Computed values

Compound  Symmetry  Case  Theory  Remark  Net magnetic moment [μB per atom]  experiment
CoMnFeS<sub>4</sub>  No. 74  -  GGA-PBE  not the ground state  0.63  -
CoCuAl  No. 74  under 12 GPa pressure  GGA-PBEsol  -  0.28  -
MnFe4Pd2Ni3  P4mm  -  GGA-PBE  -  1.74  -
hcp Ni  -  -  LDA  doubtful  0.59  Ni (Fm-3m): saturation moment per atom = 0.606 μB (extrapolated to 0 K)